crystal, method, remark, result
amorphous Si85Ge9Al6 oxide, r2SCAN with HSE06's shift, a learned potential made the glass, computed optical gap E_opt from Tauc extrapolation 6.630 eV; real part of the refractive index at 633 nm 1.483
amorphous Ge36As33Se31, r2SCAN with HSE06's shift, "a learned potential made the glass; this method failed a lab check: Tauc gap, between like materials", computed optical gap E_opt from Tauc extrapolation 0.681 eV
amorphous Al44Nb29Hf27 oxide, r2SCAN with HSE06's shift, a learned potential made the glass, computed optical gap E_opt from Tauc extrapolation 4.534 eV; real part of the refractive index at 633 nm 1.994
amorphous Pb₀.₁₄Te₀.₈₆O₁.₈₆, r2SCAN with HSE06's shift, a learned potential made the glass, computed optical gap E_opt from Tauc extrapolation 3.630 eV; real part of the refractive index at 633 nm 2.211